Simulation summary

[transition-state theory on optB88-vdW//r2SCAN+rVV10 (no better than guessing on published processes)] clean (110) surface of molybdenum in comparison with amorphous SiO2 bearing 4.1 OH per square nanometer, initial uptake of MoCl5 after the inhibitor benzenethiol (100 Pa; a layer with a one-molecule gap in each cell wherever it stays), precursor pressure of 10 Pa (remark: r2SCAN+rVV10 missed its lab check on sticking probabilities; first steps on ideal surfaces, not a film's selectivity; one patch of a glass that a learned potential made; the slab has a lower form; this approach missed its lab check on selectivity; uptake on Mo(110) may be too high; uptake on SiO2 may be too low): log10 of the ratio of the uptake rate on Mo(110) to that on SiO2 at 250 °C = 0.0, log10 of the ratio of the uptake rate on Mo(110) to that on SiO2 at 400 °C = 0.4, log10 of the ratio of the uptake rate on Mo(110) to that on SiO2 at 550 °C = 1.0